Relaxed structures from a DFT study of these cases:
- a Si dangling bond (backed by three O) with added F near the interface of SiO2 on Si(111)
- a Si dangling bond (backed by three O) near the interface of SiO2 on Si(111)

They can include metastable forms and reference structures, such as a clean host or a free molecule. Learned potentials proposed many of the starting structures, and made any amorphous part.

A periodic cell (FH6O85Si182, charge -1), relaxed in r2SCAN:
274
Lattice="11.5491 0 0 0 13.3358 0 -0.2515 0.7446 30.4363" pbc="T T T"
Si 7.592 0.197 0.636
Si 9.579 3.647 0.564
Si 11.443 0.296 0.693
Si 1.962 3.454 0.739
Si 0.034 6.91 0.727
Si 3.76 6.949 0.722
Si 1.859 10.284 0.723
Si 5.604 10.335 0.692
Si 9.593 10.274 0.661
Si 3.778 0.394 0.778
Si 5.685 3.607 0.802
Si 7.626 6.859 0.843
Si 7.596 9.175 1.339
Si 7.664 2.47 1.358
Si 1.849 12.528 1.439
Si 11.471 2.514 1.459
Si 1.904 5.726 1.47
Si 9.618 5.821 1.497
Si 11.495 9.146 1.481
Si 3.754 9.159 1.53
Si 5.666 12.524 1.514
Si 9.538 12.486 1.463
Si 5.663 5.825 1.567
Si 3.833 2.509 1.743
Si 7.624 9.165 3.743
Si 7.656 2.476 3.759
Si 11.483 2.497 3.827
Si 1.881 5.779 3.837
Si 9.594 5.813 3.845
Si 11.482 9.148 3.833
Si 1.853 12.502 3.812
Si 9.551 12.487 3.819
Si 5.69 5.825 3.9
Si 3.779 9.156 3.871
Si 5.691 12.501 3.863
Si 3.802 2.492 4.033
Si 9.559 1.375 4.605
Si 7.647 4.699 4.59
Si 11.498 4.702 4.648
Si 1.853 8.018 4.609
Si 5.72 8.062 4.626
Si 9.54 8.051 4.596
Si 3.763 11.387 4.641
Si 7.625 11.368 4.599
Si 11.479 11.379 4.606
Si 1.836 1.367 4.663
Si 5.755 1.374 4.667
Si 3.785 4.724 4.721
Si 1.846 1.361 7.019
Si 5.74 1.367 7.012
Si 9.561 1.371 6.969
Si -0.052 4.706 6.995
Si 3.79 4.716 7.048
Si 7.649 4.707 6.953
Si 1.862 8.03 6.964
Si 9.554 8.045 6.968
Si 5.724 8.055 6.983
Si 3.777 11.38 6.999
Si 7.64 11.364 6.963
Si 11.48 11.374 6.966
Si 7.652 0.242 7.773
Si 11.465 0.248 7.788
Si 3.791 0.267 7.792
Si 1.859 3.591 7.793
Si 5.734 3.599 7.767
Si 9.562 3.596 7.752
Si -0.064 6.935 7.762
Si 3.791 6.947 7.774
Si 7.635 6.928 7.771
Si 1.845 10.251 7.755
Si 5.712 10.273 7.774
Si 9.561 10.263 7.771
Si 1.865 3.593 10.139
Si 5.744 3.597 10.111
Si 9.566 3.6 10.102
Si -0.046 6.934 10.121
Si 3.796 6.935 10.119
Si 7.637 6.931 10.139
Si 1.845 10.242 10.11
Si 5.72 10.27 10.132
Si 9.568 10.264 10.138
Si -0.084 13.58 10.147
Si 7.646 13.576 10.124
Si 3.793 0.265 10.159
Si -0.077 2.481 10.893
Si 3.814 2.515 10.9
Si 7.659 2.464 10.889
Si 1.88 5.817 10.918
Si 5.702 5.809 10.917
Si 9.578 5.826 10.889
Si 3.782 9.156 10.888
Si 7.644 9.16 10.927
Si 1.852 12.458 10.892
Si 5.722 12.483 10.942
Si -0.074 9.139 10.952
Si 9.54 12.474 10.969
Si -0.068 2.481 13.236
Si 3.831 2.541 13.247
Si 7.676 2.459 13.236
Si 9.599 5.829 13.235
Si 3.782 9.152 13.229
Si 1.846 12.439 13.238
Si 1.901 5.815 13.28
Si 5.696 5.797 13.277
Si -0.082 9.126 13.329
Si 7.652 9.162 13.291
Si 5.724 12.484 13.309
Si 9.517 12.479 13.344
Si 1.9 1.367 13.849
Si 7.672 4.696 13.925
Si 5.731 1.401 14.03
Si -0.033 4.702 14.023
Si 5.709 8.04 13.976
Si 3.785 11.356 14.037
Si 9.582 1.381 14.122
Si 1.887 8.034 14.064
Si 9.526 8.008 14.141
Si -0.106 11.363 14.078
Si 3.784 4.723 14.21
Si 7.603 11.348 14.205
Si 1.938 1.337 16.131
Si 7.695 4.662 16.231
Si 5.708 8.035 16.298
Si 5.728 1.412 16.373
Si 0.005 4.715 16.366
Si 1.906 8.039 16.419
Si 3.76 11.342 16.385
Si 11.382 11.349 16.435
Si 9.608 1.403 16.512
Si 9.496 7.939 16.536
Si 7.559 11.322 16.631
Si 3.786 4.726 16.671
Si 3.811 13.583 17.039
Si 1.786 10.279 17.108
Si 0.068 13.609 17.058
Si 1.819 3.436 17.171
Si 5.826 3.637 17.181
Si 9.623 3.689 17.193
Si 7.472 6.781 17.177
Si -0.014 6.931 17.173
Si 7.612 13.635 17.186
Si 3.866 7.049 17.348
Si 5.566 10.147 17.313
Si 9.499 10.151 17.331
H 3.764 13.624 18.518
O 0.536 13.757 18.636
O 1.511 2.963 18.736
O 6.959 6.45 18.73
O 1.698 10.332 18.738
O 7.403 0.509 18.806
O 6.216 3.857 18.776
O 9.723 3.963 18.813
O 4.135 7.451 18.948
O 5.253 9.845 18.924
O 9.554 9.929 18.974
Si 0.174 6.863 19.508
Si 1.18 1.595 19.555
Si 6.611 5.156 19.685
H 1.202 5.874 19.904
Si 4.549 8.727 19.909
O 10.237 6.337 19.995
O 0.609 8.329 20.105
O 7.952 11.64 20.08
Si 9.572 4.849 20.176
Si 1.627 9.602 20.173
Si 8.008 13.25 20.171
O 2.52 1.038 20.257
O 9.523 13.758 20.339
Si 8.89 10.358 20.392
O 7.985 4.891 20.499
O 3.149 9.215 20.564
O 0.112 1.867 20.715
O 5.329 5.364 20.655
O 8 9.199 21.064
O 5.546 8.466 21.172
O 1.101 10.712 21.212
O 10.362 4.146 21.359
O 10.038 10.738 21.44
O 7.179 13.768 21.418
Si 10.583 0.917 21.455
O 4.736 1.343 21.52
Si 3.14 1.422 21.694
Si -0.14 11.319 22.041
O 11.331 12.932 22.013
O 2.66 2.914 22.11
Si 6.755 9.078 22.109
Si 5.167 5.486 22.274
Si 5.988 0.833 22.396
O 9.916 1.868 22.582
O 1.346 6.812 22.588
O 6.604 6.053 22.688
O 3.895 6.419 22.714
O 6.366 10.553 22.666
Si 10.424 3.42 22.807
O 2.629 13.73 22.846
O 5.027 4.049 23.004
H 0.493 7.014 22.982
O 0.389 3.311 23.31
O 5.529 12.901 23.257
O 6.516 1.956 23.398
Si 1.961 3.346 23.52
O 7.17 8.3 23.471
Si 2.525 6.316 23.592
O 0.008 10.826 23.555
O 9.671 4.393 23.804
Si 6.047 11.532 23.905
O 2.404 4.78 24.047
Si 5.921 3.267 24.111
Si 7.068 6.766 24.067
Si 2.278 0.68 24.414
O 2.383 2.268 24.65
O 7.088 4.16 24.683
O 0.76 13.59 24.705
O 8.377 6.203 24.775
O 4.836 11.006 24.833
O 2.3 10.866 24.946
O 7.325 11.806 24.877
H 9.861 13.079 24.875
O 2.367 7.119 25.004
Si 0.717 10.57 24.972
Si 8.655 4.466 25.098
O 5.741 6.622 25.05
O 0.581 9.009 25.303
F 8.932 2.801 25.395
O 4.962 2.867 25.354
O 3.33 13.223 25.35
Si 3.552 11.637 25.587
Si 11.101 13.055 25.643
Si 1.481 7.923 26.088
O 0.008 11.537 26.054
Si 7.561 12.035 26.466
Si 5.732 6.263 26.625
O 9.037 4.755 26.713
Si 5.092 3.259 26.912
O 8.944 11.304 26.893
O 7.622 13.597 26.865
O 5.813 4.703 27.046
O 0.364 7.131 26.98
O 10.944 13.934 26.977
O 6.994 7.08 27.176
O 2.497 8.599 27.161
O 3.754 11.433 27.185
O 4.359 6.773 27.301
O 6.37 11.348 27.295
O 3.643 3.325 27.612
O 5.924 2.115 27.682
O 10.917 3.151 27.781
O 10.641 9.387 27.797
O 1.557 1.777 27.907
Si 9.417 3.762 27.914
Si 7.317 1.378 27.993
Si -0.048 1.67 28.029
Si 3.786 8.093 28
O 4.931 9.231 27.991
Si 5.029 10.843 27.997
O 8.457 2.481 28.122
O 9.467 7.085 28.105
Si 10.91 7.795 28.07
Si 9.316 10.283 28.085
Si 7.964 7.644 28.286
O 8.067 9.262 28.275
Si 2.682 2.629 28.686
O 9.356 4.534 29.366
O 11.103 1.1 29.495
O 0.02 7.628 29.536
O 3.386 7.748 29.523
O 9.488 11.127 29.456
O 5.045 11.332 29.53
O 7.216 14 29.453
O 3.502 1.566 29.616
O 1.977 3.801 29.586
O 7.291 7.225 29.685
H 1.63 10.983 29.668
H 5.253 4.374 29.76

A periodic cell (FH6O85Si182, net moment 1 μB), relaxed in r2SCAN:
274
Lattice="11.5491 0 0 0 13.3358 0 -0.2515 0.7446 30.4363" pbc="T T T"
Si 7.59 0.196 0.626
Si 9.576 3.647 0.555
Si 11.439 0.296 0.683
Si 1.96 3.45 0.728
Si 0.035 6.908 0.718
Si 3.759 6.947 0.712
Si 1.857 10.284 0.714
Si 5.6 10.337 0.683
Si 9.591 10.273 0.651
Si 3.774 0.395 0.768
Si 5.687 3.609 0.792
Si 7.626 6.858 0.835
Si 7.6 9.177 1.339
Si 7.669 2.47 1.358
Si 1.851 12.528 1.438
Si 11.475 2.515 1.459
Si 1.911 5.724 1.472
Si 9.626 5.821 1.496
Si 11.499 9.147 1.481
Si 3.757 9.16 1.527
Si 5.67 12.527 1.515
Si 9.542 12.486 1.462
Si 5.668 5.826 1.567
Si 3.842 2.512 1.739
Si 7.623 9.165 3.74
Si 7.655 2.476 3.755
Si 11.482 2.497 3.825
Si 1.88 5.779 3.836
Si 9.593 5.813 3.841
Si 11.481 9.148 3.83
Si 1.851 12.502 3.809
Si 9.549 12.487 3.816
Si 5.689 5.826 3.897
Si 3.777 9.155 3.866
Si 5.689 12.501 3.861
Si 3.8 2.492 4.027
Si 9.561 1.376 4.607
Si 7.649 4.7 4.591
Si 11.501 4.703 4.649
Si 1.855 8.02 4.611
Si 5.723 8.064 4.627
Si 9.542 8.052 4.598
Si 3.764 11.387 4.641
Si 7.628 11.369 4.601
Si 11.481 11.379 4.607
Si 1.839 1.367 4.664
Si 5.758 1.375 4.667
Si 3.788 4.726 4.723
Si 1.845 1.361 7.018
Si 5.738 1.367 7.011
Si 9.56 1.371 6.968
Si -0.053 4.706 6.995
Si 3.789 4.716 7.048
Si 7.648 4.707 6.952
Si 1.861 8.029 6.964
Si 9.553 8.045 6.968
Si 5.723 8.055 6.982
Si 3.776 11.38 6.998
Si 7.638 11.364 6.963
Si 11.48 11.374 6.966
Si 7.653 0.243 7.775
Si 11.466 0.248 7.79
Si 3.793 0.267 7.793
Si 1.861 3.591 7.796
Si 5.737 3.599 7.769
Si 9.563 3.597 7.754
Si -0.062 6.936 7.764
Si 3.793 6.948 7.776
Si 7.636 6.928 7.773
Si 1.846 10.251 7.758
Si 5.713 10.274 7.776
Si 9.562 10.264 7.773
Si 1.864 3.593 10.141
Si 5.743 3.597 10.112
Si 9.565 3.6 10.103
Si -0.047 6.933 10.122
Si 3.795 6.935 10.12
Si 7.636 6.931 10.14
Si 1.843 10.241 10.111
Si 5.718 10.269 10.133
Si 9.567 10.264 10.139
Si 7.645 13.576 10.125
Si 11.463 13.579 10.148
Si 3.792 0.265 10.159
Si -0.076 2.481 10.896
Si 3.815 2.516 10.902
Si 7.66 2.464 10.892
Si 1.882 5.818 10.921
Si 5.703 5.809 10.92
Si 9.579 5.827 10.891
Si 3.783 9.157 10.89
Si 7.645 9.161 10.93
Si 1.852 12.458 10.895
Si 5.723 12.484 10.945
Si -0.073 9.139 10.955
Si 9.541 12.474 10.973
Si -0.07 2.481 13.237
Si 3.83 2.541 13.248
Si 7.675 2.457 13.237
Si 9.598 5.829 13.236
Si 3.781 9.151 13.23
Si 1.844 12.438 13.24
Si 1.9 5.814 13.282
Si 5.693 5.796 13.279
Si -0.084 9.124 13.331
Si 7.651 9.161 13.292
Si 5.723 12.483 13.31
Si 9.514 12.479 13.346
Si 1.901 1.367 13.853
Si 7.673 4.697 13.928
Si 5.731 1.401 14.035
Si -0.031 4.702 14.025
Si 5.71 8.041 13.98
Si 3.786 11.356 14.041
Si 9.583 1.381 14.127
Si 1.888 8.034 14.069
Si 9.527 8.008 14.145
Si -0.105 11.363 14.082
Si 3.785 4.724 14.216
Si 7.603 11.347 14.21
Si 1.936 1.335 16.134
Si 7.693 4.66 16.232
Si 5.705 8.033 16.3
Si 5.724 1.411 16.376
Si 0.004 4.716 16.367
Si 1.901 8.037 16.421
Si 3.758 11.341 16.386
Si 11.378 11.347 16.437
Si 9.604 1.403 16.515
Si 9.494 7.935 16.538
Si 7.556 11.321 16.633
Si 3.783 4.724 16.673
Si 3.811 13.582 17.046
Si 1.787 10.28 17.114
Si 0.07 13.608 17.064
Si 1.818 3.435 17.176
Si 5.828 3.637 17.187
Si 9.625 3.691 17.2
Si 7.473 6.78 17.184
Si -0.014 6.93 17.182
Si 7.612 13.636 17.193
Si 5.567 10.146 17.32
Si 9.499 10.148 17.336
Si 3.866 7.05 17.354
H 3.764 13.621 18.525
O 0.539 13.756 18.638
O 1.507 2.962 18.737
O 6.958 6.448 18.731
O 1.7 10.333 18.74
O 7.399 0.508 18.809
O 6.219 3.856 18.778
O 9.724 3.967 18.815
O 5.25 9.844 18.926
O 4.135 7.451 18.95
O 9.554 9.924 18.974
Si 0.174 6.864 19.519
Si 1.179 1.595 19.561
Si 6.612 5.155 19.692
H 1.203 5.874 19.91
Si 4.548 8.727 19.915
O 10.236 6.34 19.997
O 0.607 8.334 20.105
O 7.952 11.637 20.071
Si 9.573 4.851 20.183
Si 1.626 9.605 20.179
Si 8.007 13.247 20.174
O 2.521 1.04 20.257
O 9.522 13.757 20.336
Si 8.889 10.357 20.395
O 7.986 4.891 20.502
O 3.147 9.216 20.567
O 0.108 1.868 20.715
O 5.327 5.363 20.655
O 7.998 9.198 21.064
O 5.546 8.465 21.174
O 1.099 10.718 21.212
O 10.368 4.148 21.361
O 10.038 10.739 21.438
O 7.178 13.759 21.421
Si 10.579 0.918 21.456
O 4.738 1.343 21.519
Si 3.143 1.423 21.696
Si -0.143 11.322 22.043
O 11.327 12.934 22.016
O 2.66 2.915 22.109
Si 6.755 9.079 22.111
Si 5.164 5.487 22.276
Si 5.988 0.831 22.397
O 9.908 1.87 22.58
O 1.342 6.816 22.586
O 6.603 6.054 22.686
O 3.893 6.419 22.711
O 6.364 10.555 22.662
Si 10.424 3.419 22.809
O 2.63 13.731 22.846
O 5.026 4.05 23.005
H 0.489 7.012 22.982
O 0.387 3.301 23.313
O 5.524 12.903 23.26
O 6.52 1.957 23.394
Si 1.96 3.345 23.52
O 7.169 8.301 23.473
Si 2.522 6.316 23.588
O 0.005 10.826 23.556
O 9.672 4.393 23.805
Si 6.044 11.532 23.903
O 2.398 4.782 24.045
Si 5.924 3.266 24.108
Si 7.068 6.768 24.064
Si 2.279 0.682 24.414
O 2.386 2.27 24.651
O 7.089 4.159 24.682
O 0.761 13.592 24.704
O 8.377 6.204 24.774
O 4.836 11.004 24.834
O 2.298 10.864 24.945
O 7.324 11.804 24.874
H 9.86 13.079 24.869
O 5.741 6.621 25.047
O 2.369 7.121 25.001
Si 0.715 10.569 24.971
Si 8.655 4.47 25.096
O 0.577 9.009 25.305
F 8.938 2.805 25.403
O 4.966 2.863 25.352
O 3.329 13.223 25.351
Si 3.55 11.637 25.584
Si 11.1 13.054 25.637
Si 1.482 7.924 26.083
O 0.007 11.537 26.053
Si 7.56 12.034 26.46
Si 5.733 6.262 26.621
O 9.033 4.761 26.713
Si 5.096 3.259 26.907
O 8.944 11.304 26.89
O 7.622 13.596 26.862
O 5.815 4.704 27.047
O 0.368 7.129 26.979
O 10.939 13.933 26.973
O 6.995 7.081 27.174
O 2.497 8.6 27.159
O 3.752 11.431 27.183
O 4.362 6.773 27.301
O 6.372 11.347 27.297
O 3.646 3.326 27.608
O 5.924 2.118 27.686
O 10.918 3.153 27.779
O 10.643 9.387 27.798
O 1.556 1.774 27.902
Si 9.417 3.761 27.905
Si 7.318 1.379 27.986
Si -0.05 1.67 28.018
Si 3.786 8.093 27.994
O 4.931 9.232 28.001
Si 5.029 10.843 27.99
O 8.46 2.479 28.125
O 9.47 7.084 28.109
Si 10.913 7.794 28.064
Si 9.318 10.283 28.079
Si 7.967 7.643 28.281
O 8.071 9.261 28.28
Si 2.682 2.628 28.673
O 9.358 4.532 29.363
O 7.216 13.998 29.449
O 11.103 1.102 29.49
O 0.024 7.627 29.533
O 3.382 7.743 29.519
O 9.492 11.128 29.453
O 5.044 11.338 29.526
O 3.5 1.567 29.611
O 1.978 3.798 29.581
O 7.295 7.221 29.683
H 1.626 10.985 29.659
H 5.257 4.375 29.751

A periodic cell (FH6O85Si182, net moment 1 μB), relaxed in r2SCAN:
274
Lattice="11.5491 0 0 0 13.3358 0 -0.2515 0.7446 30.4363" pbc="T T T"
Si 7.571 0.221 0.466
Si 9.576 3.669 0.558
Si 9.601 10.292 0.616
Si 5.627 10.361 0.631
Si 11.439 0.301 0.665
Si 3.765 0.398 0.732
Si 1.948 3.449 0.72
Si 0.013 6.878 0.721
Si 3.721 6.911 0.718
Si 1.855 10.29 0.684
Si 5.686 3.612 0.773
Si 7.622 6.834 0.836
Si 7.673 2.466 1.317
Si 7.614 9.172 1.298
Si 11.502 9.141 1.446
Si 1.851 12.532 1.427
Si 9.515 12.512 1.405
Si 11.469 2.516 1.459
Si 1.887 5.71 1.511
Si 9.618 5.82 1.542
Si 3.774 9.161 1.456
Si 5.69 12.552 1.464
Si 5.655 5.822 1.566
Si 3.844 2.511 1.718
Si 7.652 2.479 3.721
Si 7.623 9.165 3.709
Si 11.476 2.497 3.823
Si 11.479 9.145 3.802
Si 3.781 9.156 3.812
Si 1.849 12.501 3.795
Si 5.689 12.508 3.816
Si 9.539 12.495 3.768
Si 1.865 5.776 3.862
Si 5.682 5.826 3.895
Si 9.584 5.813 3.875
Si 3.796 2.492 4.009
Si 5.759 1.377 4.646
Si 9.551 1.375 4.592
Si 7.638 4.692 4.592
Si 1.859 8.029 4.595
Si 5.72 8.07 4.607
Si 9.539 8.062 4.594
Si 3.77 11.386 4.61
Si 7.624 11.374 4.571
Si 11.47 11.382 4.577
Si 1.837 1.367 4.655
Si 3.784 4.722 4.724
Si 11.492 4.696 4.669
Si 7.633 11.369 6.941
Si 11.471 11.378 6.943
Si 1.842 1.364 7.01
Si 5.734 1.37 6.995
Si 9.553 1.373 6.957
Si 3.785 4.716 7.049
Si 7.639 4.707 6.953
Si 11.489 4.705 7.009
Si 1.86 8.038 6.952
Si 5.717 8.061 6.968
Si 9.549 8.054 6.964
Si 3.775 11.38 6.973
Si 1.841 10.26 7.742
Si 7.646 0.245 7.767
Si 3.79 0.267 7.778
Si 11.46 0.251 7.779
Si 1.856 3.591 7.799
Si 5.73 3.597 7.771
Si 9.553 3.595 7.757
Si 7.63 6.933 7.764
Si 11.484 6.943 7.758
Si 3.789 6.951 7.772
Si 5.71 10.279 7.764
Si 9.556 10.274 7.764
Si 11.457 0.249 10.141
Si 3.788 0.267 10.148
Si 1.859 3.596 10.144
Si 5.737 3.598 10.115
Si 9.557 3.602 10.106
Si -0.053 6.942 10.119
Si 3.789 6.938 10.122
Si 7.631 6.937 10.134
Si 1.836 10.25 10.1
Si 5.712 10.275 10.125
Si 9.561 10.274 10.133
Si 7.638 13.581 10.121
Si -0.083 2.485 10.897
Si 3.808 2.515 10.902
Si 7.653 2.467 10.898
Si 1.871 5.822 10.922
Si 5.701 5.811 10.92
Si 9.571 5.832 10.89
Si -0.081 9.149 10.95
Si 3.772 9.164 10.883
Si 7.64 9.168 10.922
Si 1.846 12.466 10.888
Si 5.715 12.487 10.942
Si 9.534 12.484 10.971
Si -0.076 2.488 13.242
Si 3.823 2.543 13.25
Si 7.669 2.465 13.248
Si 9.59 5.835 13.24
Si 3.767 9.16 13.225
Si 1.838 12.448 13.236
Si 1.884 5.819 13.287
Si 5.696 5.799 13.283
Si -0.092 9.137 13.33
Si 7.646 9.172 13.287
Si 5.714 12.489 13.311
Si 9.51 12.491 13.348
Si 1.892 1.373 13.862
Si 5.723 1.406 14.04
Si -0.049 4.705 14.043
Si 7.674 4.699 13.953
Si 5.7 8.05 13.96
Si 3.773 11.363 14.041
Si 9.578 1.392 14.136
Si 1.872 8.04 14.068
Si 9.519 8.016 14.142
Si -0.111 11.376 14.082
Si 3.776 4.731 14.201
Si 7.596 11.358 14.207
Si 1.931 1.349 16.147
Si 7.706 4.663 16.27
Si 5.693 8.049 16.276
Si 5.719 1.418 16.383
Si -0.017 4.718 16.396
Si 1.882 8.042 16.425
Si 3.744 11.349 16.39
Si 11.381 11.368 16.441
Si 9.607 1.416 16.53
Si 9.482 7.951 16.54
Si 7.554 11.337 16.633
Si 3.776 4.737 16.651
Si 1.772 10.28 17.122
Si 0.068 13.627 17.087
Si 3.802 13.59 17.053
Si 1.816 3.454 17.178
Si 5.81 3.649 17.177
Si 7.451 6.799 17.17
Si -0.038 6.933 17.197
Si 7.612 13.652 17.196
Si 9.625 3.684 17.282
Si 3.855 7.057 17.327
Si 5.561 10.159 17.299
Si 9.5 10.167 17.326
H 3.753 13.627 18.533
O 0.53 0.462 18.668
O 6.911 6.486 18.719
O 7.426 0.549 18.816
O 1.52 2.997 18.751
O 6.161 3.886 18.779
O 1.658 10.318 18.752
O 9.746 3.908 18.921
O 4.134 7.449 18.926
O 5.247 9.851 18.908
O 9.574 9.948 18.97
Si 0.184 6.826 19.531
Si 1.181 1.638 19.579
Si 6.565 5.192 19.669
H 1.241 5.85 19.881
Si 4.545 8.726 19.882
O 10.281 6.269 20.082
O 0.61 8.294 20.131
O 7.983 11.677 20.066
Si 1.621 9.573 20.181
Si 8.025 13.284 20.18
O 2.517 1.081 20.289
Si 9.531 4.826 20.261
Si 8.909 10.39 20.382
O 9.534 13.802 20.378
O 7.935 4.933 20.479
O 3.149 9.198 20.549
O 0.107 1.932 20.741
O 5.305 5.399 20.668
O 7.996 9.241 21.045
O 5.548 8.478 21.146
O 1.117 10.659 21.252
O 10.05 10.753 21.442
O 7.181 13.78 21.424
Si 10.63 0.913 21.472
O 4.747 1.377 21.551
O 10.111 4.172 21.598
Si 3.152 1.451 21.724
Si -0.12 11.31 22.047
O -0.14 12.922 21.959
Si 6.73 9.156 22.059
O 2.681 2.944 22.153
Si 5.175 5.521 22.285
Si 6.014 0.879 22.414
O 1.354 6.781 22.585
O 6.314 10.629 22.584
O 10.006 1.784 22.69
O 6.619 6.113 22.683
O 3.915 6.455 22.74
Si 10.407 3.348 22.95
O 2.638 13.756 22.87
O 5.07 4.1 23.041
H 0.548 7.131 22.97
O 0.407 3.437 23.305
O 5.569 12.98 23.322
O 6.58 2.03 23.37
O 7.138 8.405 23.452
Si 1.979 3.381 23.556
Si 2.539 6.334 23.605
O -0.012 10.851 23.577
Si 6.04 11.555 23.883
Si 7.031 6.89 24.029
Si 5.956 3.291 24.137
O 2.454 4.805 24.091
O 9.67 3.997 24.215
Si 2.255 0.689 24.433
O 2.346 2.28 24.681
O 7.141 4.2 24.685
O 8.421 6.338 24.69
O 0.727 13.599 24.686
O 4.797 11.021 24.76
O 7.332 11.712 24.851
H 9.835 13.048 24.888
O 2.365 7.171 24.991
Si 0.697 10.571 24.991
O 2.283 10.832 24.964
Si 8.58 4.746 25.119
O 5.776 6.67 25.055
O 0.529 9.008 25.318
O 4.995 2.894 25.367
O 3.28 13.21 25.378
Si 3.541 11.623 25.576
Si 11.084 13.052 25.642
Si 1.45 7.926 26.085
O 0.014 11.55 26.081
F 7.706 2.098 26.203
Si 7.542 11.827 26.464
Si 5.704 6.297 26.635
O 8.932 4.589 26.691
O 8.952 11.096 26.827
Si 5.106 3.272 26.94
O 0.356 7.07 26.947
O 5.818 4.741 27.029
O 10.918 13.966 26.953
O 7.532 13.285 27.062
O 6.958 7.135 27.189
O 2.43 8.59 27.197
O 6.375 10.954 27.156
O 3.787 11.384 27.162
O 4.309 6.791 27.258
O 3.63 3.397 27.594
Si 7.36 1.45 27.737
O 10.902 3.174 27.739
O 1.555 1.829 27.826
O 5.864 2.152 27.789
O 10.684 9.315 27.851
Si -0.042 1.698 27.994
Si 9.395 3.725 27.989
O 9.447 7.02 27.968
Si 3.688 8.036 28.049
Si 5.034 10.761 27.988
Si 10.903 7.709 28.053
Si 9.358 10.218 28.107
O 4.803 9.179 28.211
Si 7.977 7.596 28.31
O 8.509 2.458 28.398
O 8.134 9.198 28.449
Si 2.668 2.667 28.641
O 7.164 14.044 29.334
O 9.416 4.625 29.365
O 9.542 11.152 29.418
O 11.172 1.129 29.472
O -0.043 7.475 29.533
O 3.258 7.559 29.528
O 5.156 11.4 29.465
O 3.447 1.584 29.583
O 1.945 3.817 29.565
H 1.609 11.01 29.628
H 5.241 4.397 29.734
O 7.348 7.091 29.701
